DFT results

* LiSrSF [P4/nmm]: DFT (r2SCAN) formation energy from the elements -2.78 eV atom⁻¹